Relaxed structures from a DFT study of Cd on Ga's site at the Ga core of the 90° Shockley partial in GaAs (F-43m)

They can include metastable forms and reference structures, such as a clean host or a free molecule. Learned potentials proposed many of the starting structures, and made any amorphous part.

The defect in the dipole's cell (As288CdGa287, charge +1), relaxed in r2SCAN:
576
Lattice="19.6274 -19.6999 0.0151 21.968 19.6999 -0.0305 0 0 16.0337" pbc="T T T"
As 20.442 -16.826 0.018
Ga 22.73 -15.991 0.022
As 15.682 -13.537 0.014
As 22.626 -13.536 0.013
Ga 18.003 -12.715 0.015
Ga 24.903 -12.67 0.005
As 10.982 -10.26 0.025
As 17.972 -10.257 0.008
Ga 20.29 -9.436 0.005
As 20.324 -6.978 0.001
Ga 22.64 -6.151 -0.002
Ga 29.506 -6.191 0.015
Ga 8.629 -6.103 0.021
As 29.564 -3.736 0.008
As 8.574 -3.627 0.026
Ga 3.83 -2.868 0.023
Ga 1.126 0.418 0.031
As 35.448 2.824 0.005
As 7.629 2.919 -0.003
Ga 23.456 3.708 -0.013
Ga 37.76 3.707 -0.008
As 30.599 6.102 0.031
As 16.681 6.158 -0.008
As 23.575 6.164 -0.007
Ga 18.98 6.975 -0.01
Ga 25.908 6.979 0
Ga 32.937 6.951 0.001
As 12.135 9.427 -0.015
As 19.016 9.426 -0.002
As 25.953 9.443 -0.002
Ga 14.434 10.212 0.021
Ga 21.316 10.258 -0.009
Ga 28.282 10.268 0.012
As 21.286 12.715 -0.01
As 28.272 12.741 -0.002
Ga 16.694 13.465 -0.011
Ga 23.591 13.541 -0.01
As 23.49 15.998 -0.017
Ga 18.857 16.797 -0.019
As 3.48 -0.416 0.097
Ga 8.038 0.48 0.096
Ga 30.582 3.617 0.084
As 14.408 12.65 0.065
Ga 31.876 -3.013 0.213
As 32.434 -0.625 0.724
As 34.728 -0.617 1.742
Ga 11.093 0.683 1.837
As 12.256 -3.616 1.902
As 28.789 -0.472 1.943
Ga 24.312 0.427 1.924
As 16.988 -16.82 2.015
Ga 19.292 -15.988 2.021
As 19.174 -13.537 2.015
As 26.045 -13.489 1.997
Ga 14.472 -12.752 2.019
Ga 21.476 -12.714 2.014
As 14.468 -10.271 2.012
As 21.441 -10.261 2.007
As 28.305 -10.239 1.99
Ga 30.616 -9.494 1.999
Ga 9.815 -9.406 2.033
Ga 16.804 -9.443 2.013
Ga 23.74 -9.429 2.007
As 30.607 -7.07 2.004
As 16.843 -6.977 2.013
As 23.77 -6.978 2
As 9.83 -6.914 2.026
Ga 19.178 -6.157 2.006
Ga 26.073 -6.167 1.997
Ga 12.182 -6.095 1.962
As 5.052 -3.663 2.032
As 19.301 -3.697 2.004
As 26.166 -3.712 1.991
Ga 35.111 -3.036 2.007
Ga 21.637 -2.861 1.992
Ga 28.47 -2.928 2.008
Ga 14.678 -2.844 1.998
As 14.994 -0.422 2.009
As 21.954 -0.412 1.97
Ga 17.335 0.398 1.97
Ga 39.283 0.429 1.974
As 4.248 2.876 2.011
As 17.661 2.851 1.977
As 24.623 2.873 1.979
As 10.905 3.07 1.962
Ga 34.156 3.569 2.009
Ga 19.979 3.685 1.984
Ga 26.999 3.669 1.992
Ga 6.489 3.777 1.992
Ga 13.227 3.827 1.98
As 20.109 6.144 1.993
As 27.081 6.137 1.997
As 34.101 6.069 1.997
As 13.247 6.247 2.009
Ga 29.431 6.937 2.04
Ga 8.697 7.034 1.954
Ga 15.564 6.978 2
Ga 22.421 6.982 1.995
As 15.577 9.415 2.02
As 22.47 9.442 1.998
As 29.46 9.425 2.016
Ga 17.869 10.236 2.003
Ga 24.787 10.27 2
As 17.835 12.685 2.004
As 24.772 12.734 1.996
Ga 20.121 13.52 1.995
Ga 27.093 13.571 2.004
As 20.014 15.974 1.984
Ga 22.296 16.813 1.983
As 21.974 19.27 1.99
Ga 32.894 -6.298 2.112
Ga 7.379 -2.791 2.062
Ga 4.692 0.435 2.071
As 31.706 2.772 2.136
As 32.858 -3.868 2.238
As 7.116 -0.324 2.215
Ga 31.033 0.398 2.45
Ga 11.146 -2.845 3.948
As 11.749 -0.433 3.866
As 38.087 -0.432 3.917
Ga 27.64 0.408 3.895
Ga 35.7 0.413 3.88
As 20.446 -16.829 4.022
Ga 22.732 -15.993 4.033
As 15.678 -13.55 4.018
As 22.62 -13.544 4.019
Ga 18.001 -12.726 4.016
Ga 24.905 -12.712 4.019
As 10.981 -10.273 4.03
As 17.974 -10.269 4.011
As 24.865 -10.268 4.009
Ga 27.157 -9.465 4
Ga 13.307 -9.409 4.013
Ga 20.291 -9.444 4.01
As 20.33 -6.988 4.003
As 27.158 -7.034 4.002
As 13.331 -6.924 3.998
Ga 29.468 -6.326 4.008
Ga 22.641 -6.153 4.001
Ga 15.688 -6.137 4.021
Ga 8.668 -6.034 4.038
As 29.462 -3.912 3.996
As 36.244 -3.768 4.03
As 15.784 -3.675 4.029
As 22.759 -3.699 3.992
As 8.678 -3.524 4.05
Ga 3.8 -2.878 4.023
Ga 18.153 -2.857 4.004
Ga 25.072 -2.873 3.99
As 3.476 -0.42 4.02
As 18.439 -0.406 4.009
As 25.34 -0.42 3.961
Ga 1.147 0.42 3.995
Ga 20.813 0.417 3.985
As 28.142 2.83 4.019
As 14.27 2.88 3.971
As 21.124 2.866 3.983
As 35.418 2.854 3.997
As 7.554 3.011 4.024
Ga 16.575 3.687 3.991
Ga 23.464 3.698 3.983
Ga 37.758 3.694 3.981
Ga 9.806 3.879 4.02
As 16.672 6.14 4.005
As 23.582 6.16 3.993
As 9.83 6.29 3.969
Ga 32.939 6.935 4.01
Ga 12.131 7.044 4.012
Ga 18.974 6.96 3.998
Ga 25.915 6.981 3.998
As 19.01 9.412 4.002
As 12.127 9.465 4.01
As 25.964 9.451 4
Ga 14.442 10.2 4.034
Ga 21.309 10.249 4.002
Ga 28.296 10.288 4.012
As 21.278 12.705 3.998
As 28.303 12.773 4.005
Ga 16.694 13.482 4.016
Ga 23.58 13.531 3.997
As 23.47 15.987 3.989
Ga 18.86 16.816 3.981
Ga 14.07 0.417 4.058
Ga 30.565 3.608 4.131
As 30.592 6.093 4.073
As 14.426 12.628 4.075
Ga 31.672 -3.04 4.24
Ga 8.072 0.631 4.346
As 31.154 -0.636 4.768
Ga 10.271 0.626 5.462
As 28.848 -0.617 5.755
As 34.785 -0.481 5.929
Ga 39.264 0.416 5.931
As 10.934 2.95 5.942
As 16.964 -16.831 6.019
Ga 19.275 -16.003 6.024
As 19.164 -13.55 6.023
As 26.036 -13.493 6.039
Ga 14.511 -12.714 6.024
Ga 21.468 -12.725 6.024
As 21.433 -10.271 6.016
As 14.489 -10.249 6.012
As 28.302 -10.233 6.011
Ga 30.607 -9.468 6.032
Ga 9.816 -9.41 6.035
Ga 16.822 -9.442 6.016
Ga 23.731 -9.44 6.011
As 16.863 -6.985 6.007
As 23.757 -6.992 6.007
As 30.604 -7.041 6.037
As 9.828 -6.918 6.038
Ga 19.191 -6.158 6.004
Ga 26.059 -6.195 6.006
Ga 12.177 -6.082 6.02
As 5 -3.708 6.025
As 19.317 -3.701 5.991
As 26.127 -3.75 6.003
As 12.231 -3.593 6.029
Ga 28.426 -3.02 5.98
Ga 21.649 -2.863 5.995
Ga 35.086 -2.944 6.017
Ga 7.3 -2.822 6.038
Ga 14.645 -2.8 6.045
As 21.957 -0.415 5.98
Ga 17.318 0.414 6.048
Ga 24.283 0.439 5.976
As 4.223 2.876 6.031
As 17.685 2.86 5.999
As 24.604 2.882 5.995
Ga 13.226 3.74 5.985
Ga 20.003 3.686 5.992
Ga 26.964 3.696 5.994
Ga 34.236 3.684 6.04
Ga 6.476 3.769 6.05
As 20.115 6.145 6.001
As 34.155 6.146 6.014
As 13.252 6.182 5.992
As 27.069 6.156 6.01
Ga 8.69 7.037 5.991
Ga 15.555 6.966 6.013
Ga 22.427 6.973 5.999
Ga 29.414 6.965 6.049
As 15.575 9.406 6.035
As 22.466 9.432 6.004
As 29.454 9.441 6.025
Ga 17.871 10.222 6.008
Ga 24.781 10.252 6.005
As 17.844 12.668 6.008
As 24.752 12.711 6.001
Ga 20.123 13.528 6.001
Ga 27.067 13.537 6.004
As 20.015 15.986 5.99
Ga 22.298 16.823 5.992
As 21.995 19.283 5.969
Ga 32.902 -6.286 6.089
As 6.745 -0.409 6.123
Ga 4.467 0.415 6.075
As 32.872 -3.852 6.17
As 14.924 -0.345 6.189
As 31.907 2.822 6.151
Ga 32.555 0.442 6.458
As 10.169 -0.403 7.71
Ga 10.817 -2.796 7.933
As 25.494 -0.416 7.92
Ga 27.89 0.421 7.888
Ga 35.942 0.388 7.885
As 20.428 -16.831 8.036
Ga 22.712 -15.994 8.041
As 15.683 -13.542 8.031
As 22.619 -13.538 8.032
Ga 18.006 -12.725 8.03
Ga 24.895 -12.671 8.028
As 10.982 -10.263 8.042
As 17.977 -10.268 8.021
As 24.875 -10.228 8.02
Ga 13.317 -9.432 8.02
Ga 20.292 -9.44 8.02
Ga 27.173 -9.415 8.011
As 13.361 -6.959 7.999
As 20.33 -6.981 8.013
As 27.199 -6.972 8.015
Ga 15.711 -6.159 8.008
Ga 22.644 -6.15 8.012
Ga 29.504 -6.185 8.031
Ga 8.596 -6.13 8.041
As 36.236 -3.793 8.005
As 8.506 -3.671 8.047
As 15.838 -3.702 7.994
As 22.766 -3.69 8.003
As 29.563 -3.73 8.024
Ga 3.812 -2.872 8.042
Ga 18.196 -2.876 8.001
Ga 25.083 -2.858 8.001
As 18.54 -0.431 7.985
As 38.243 -0.437 7.973
Ga 20.856 0.421 7.979
As 35.448 2.822 8.023
As 7.625 2.883 8.017
As 21.134 2.87 8
As 28.176 2.859 7.977
As 14.356 3.008 8.005
Ga 23.465 3.708 8.001
Ga 37.761 3.703 8.01
Ga 9.861 3.794 7.957
Ga 16.641 3.753 8.006
As 30.598 6.101 8.047
As 9.834 6.224 7.973
As 16.708 6.188 8.016
As 23.576 6.162 8.009
Ga 32.937 6.949 8.018
Ga 12.134 6.995 7.994
Ga 19.003 6.992 8.008
Ga 25.906 6.973 8.016
As 12.132 9.424 8.002
As 19.024 9.438 8.015
As 25.945 9.434 8.015
Ga 14.431 10.212 8.039
Ga 21.321 10.263 8.009
Ga 28.271 10.253 8.03
As 21.284 12.718 8.007
As 28.247 12.717 8.016
Ga 16.694 13.466 8.006
Ga 23.587 13.539 8.007
As 23.478 15.995 8.001
Ga 18.86 16.798 7.999
As 3.453 -0.421 8.116
Ga 1.111 0.413 8.051
Ga 7.886 0.402 8.112
Ga 30.581 3.617 8.099
As 14.408 12.65 8.082
Ga 31.876 -3.011 8.23
Ga 13.875 0.625 8.249
As 32.435 -0.623 8.742
Ga 11.647 0.625 9.329
As 34.73 -0.616 9.759
As 12.251 -3.577 9.878
Ga 24.328 0.429 9.936
As 10.971 2.946 9.927
As 16.986 -16.822 10.036
Ga 19.289 -15.99 10.043
As 19.172 -13.54 10.036
As 26.041 -13.501 10.013
Ga 14.473 -12.756 10.036
Ga 21.474 -12.715 10.034
As 14.47 -10.276 10.029
As 21.44 -10.261 10.026
As 28.301 -10.238 10.005
Ga 16.809 -9.457 10.024
Ga 30.61 -9.486 10.009
Ga 9.818 -9.4 10.05
Ga 23.738 -9.426 10.025
As 30.605 -7.063 10.018
As 16.855 -6.996 10.015
As 23.768 -6.975 10.019
As 9.835 -6.907 10.036
Ga 19.185 -6.163 10.017
Ga 26.07 -6.162 10.016
Ga 12.185 -6.064 9.966
As 19.317 -3.703 10.012
As 26.163 -3.707 10.01
Ga 35.111 -3.035 10.024
Ga 21.649 -2.86 10.004
Ga 28.468 -2.925 10.026
Ga 14.698 -2.824 9.974
As 28.783 -0.468 9.959
As 15.227 -0.412 9.983
As 21.979 -0.412 9.977
Ga 17.512 0.409 10.012
Ga 39.29 0.428 10.001
As 4.234 2.87 10.027
As 17.714 2.867 10.007
As 24.628 2.876 9.997
Ga 34.155 3.568 10.027
Ga 20.016 3.698 10.01
Ga 27.001 3.671 10.01
Ga 6.481 3.758 9.986
Ga 13.216 3.833 9.986
As 27.083 6.139 10.015
As 34.1 6.067 10.014
As 20.125 6.153 10.012
As 13.27 6.25 10.012
Ga 8.69 7.034 9.963
Ga 15.576 6.992 10.021
Ga 22.433 6.987 10.014
As 15.584 9.426 10.037
As 22.472 9.444 10.015
As 29.463 9.427 10.033
Ga 17.875 10.243 10.021
Ga 24.787 10.268 10.018
As 17.838 12.69 10.022
As 24.765 12.729 10.015
Ga 20.124 13.524 10.014
Ga 27.082 13.562 10.023
As 20.016 15.978 10.004
Ga 22.297 16.815 10.006
As 21.984 19.273 10.026
Ga 32.893 -6.296 10.128
As 5.03 -3.676 10.051
Ga 7.348 -2.805 10.092
Ga 4.646 0.425 10.105
Ga 29.432 6.939 10.058
As 31.704 2.772 10.153
As 32.858 -3.867 10.255
As 7.024 -0.351 10.252
Ga 31.03 0.399 10.466
As 11.794 -0.368 11.639
Ga 11.2 -2.756 11.936
As 38.085 -0.431 11.939
Ga 27.638 0.409 11.917
Ga 35.699 0.414 11.899
Ga 9.843 3.842 11.931
As 20.447 -16.828 12.047
Ga 22.734 -15.994 12.048
As 15.678 -13.549 12.037
As 22.62 -13.544 12.039
Ga 18.001 -12.724 12.036
Ga 24.906 -12.712 12.029
As 10.982 -10.27 12.046
As 17.973 -10.267 12.031
As 24.864 -10.268 12.026
Ga 27.157 -9.464 12.015
Ga 13.307 -9.403 12.023
Ga 20.29 -9.443 12.028
As 20.328 -6.986 12.023
As 27.157 -7.033 12.019
As 13.333 -6.916 11.999
Ga 29.467 -6.325 12.025
Ga 15.698 -6.153 12.01
Ga 22.639 -6.15 12.02
Ga 8.682 -6.016 12.047
As 29.46 -3.911 12.013
As 36.244 -3.766 12.048
As 15.81 -3.701 11.994
As 22.757 -3.695 12.013
As 8.715 -3.504 12.049
Ga 3.805 -2.878 12.05
Ga 18.177 -2.865 12.011
Ga 25.071 -2.869 12.011
As 18.549 -0.421 12.043
As 25.337 -0.416 11.985
Ga 1.158 0.42 12.042
Ga 14.108 0.38 11.963
Ga 20.885 0.418 12.012
As 28.141 2.831 12.039
As 14.283 2.867 11.964
As 21.142 2.871 12.014
As 35.418 2.855 12.015
As 7.575 3.002 12.014
Ga 16.576 3.684 12.003
Ga 23.475 3.704 12.007
Ga 37.757 3.695 12.001
As 16.68 6.14 12.02
As 23.59 6.165 12.014
As 9.84 6.265 11.955
Ga 32.939 6.937 12.027
Ga 18.979 6.962 12.015
Ga 25.921 6.987 12.017
Ga 12.129 7.056 11.996
As 19.014 9.415 12.02
As 12.125 9.475 12.014
As 25.97 9.457 12.018
Ga 14.442 10.204 12.048
Ga 21.312 10.252 12.02
Ga 28.301 10.296 12.029
As 21.28 12.708 12.018
As 28.313 12.782 12.019
Ga 16.694 13.485 12.034
Ga 23.583 13.533 12.017
As 23.474 15.989 12.012
Ga 18.86 16.817 12
As 3.493 -0.419 12.085
Ga 30.565 3.61 12.149
As 30.593 6.095 12.091
As 14.427 12.631 12.092
Ga 31.67 -3.039 12.258
Ga 8.071 0.615 12.318
As 31.151 -0.636 12.785
Ga 10.357 0.7 13.26
As 28.847 -0.618 13.775
As 34.781 -0.481 13.945
As 10.944 2.993 13.915
As 16.966 -16.828 14.039
Ga 19.278 -15.999 14.046
As 19.163 -13.545 14.044
As 26.047 -13.489 14.048
Ga 14.509 -12.709 14.04
Ga 21.468 -12.722 14.042
As 21.432 -10.268 14.036
As 14.487 -10.242 14.026
As 28.308 -10.242 14.019
Ga 30.611 -9.47 14.043
Ga 16.818 -9.432 14.033
Ga 23.731 -9.439 14.027
As 16.855 -6.974 14.022
As 23.755 -6.99 14.026
As 9.84 -6.908 14.047
Ga 19.187 -6.156 14.024
Ga 26.058 -6.195 14.025
Ga 12.187 -6.068 14.022
As 26.125 -3.75 14.023
As 5.031 -3.693 14.043
As 19.313 -3.701 14.018
As 12.26 -3.581 14.015
Ga 28.424 -3.022 13.999
Ga 21.647 -2.862 14.019
Ga 35.084 -2.944 14.034
Ga 7.351 -2.83 14.044
Ga 14.688 -2.848 14.005
As 15.025 -0.434 14.012
As 21.967 -0.415 14.029
Ga 17.362 0.401 14.029
Ga 24.289 0.44 14.011
Ga 39.26 0.418 13.953
As 4.245 2.881 14.045
As 17.668 2.854 14.018
As 24.608 2.884 14.021
Ga 19.989 3.685 14.015
Ga 26.967 3.699 14.016
Ga 6.496 3.775 14.032
Ga 13.233 3.789 13.952
As 20.113 6.144 14.02
As 34.154 6.148 14.03
As 13.249 6.22 13.978
As 27.072 6.16 14.029
Ga 8.706 7.025 13.98
Ga 15.558 6.974 14.022
Ga 22.427 6.976 14.018
As 15.578 9.412 14.049
As 22.47 9.435 14.022
As 29.458 9.448 14.041
Ga 17.873 10.225 14.024
Ga 24.787 10.259 14.022
As 17.846 12.67 14.025
As 24.765 12.72 14.019
Ga 20.124 13.529 14.019
Ga 27.083 13.548 14.02
As 20.017 15.987 14.009
Ga 22.3 16.824 14.013
As 21.99 19.283 13.997
Ga 9.82 -9.402 14.051
As 30.605 -7.043 14.052
Ga 32.902 -6.285 14.106
Ga 4.543 0.428 14.122
Ga 34.235 3.686 14.057
Ga 29.417 6.97 14.067
As 32.87 -3.853 14.187
As 6.865 -0.404 14.181
As 31.906 2.823 14.168
Ga 32.552 0.442 14.475
As 10.611 -0.321 15.718
As 25.497 -0.418 15.949
Ga 27.891 0.42 15.91
Ga 35.935 0.389 15.9
Ga 9.854 3.821 15.926
As 24.879 -10.229 16.034
Ga 13.316 -9.426 16.035
Ga 27.18 -9.424 16.022
As 13.358 -6.953 16.012
As 27.202 -6.979 16.03
Ga 15.706 -6.147 16.032
As 36.234 -3.794 16.021
As 15.82 -3.691 16.023
As 22.761 -3.691 16.026
Ga 18.179 -2.875 16.024
Ga 25.08 -2.86 16.021
Ga 10.924 -2.792 15.976
As 18.49 -0.429 16.024
As 38.233 -0.439 15.987
Ga 20.82 0.419 16.015
Cd 13.612 0.474 15.982
As 21.121 2.867 16.02
As 28.178 2.858 15.996
As 14.239 3.007 15.995
Ga 16.555 3.711 16.013
As 9.844 6.242 15.985
Ga 12.147 7 16.003
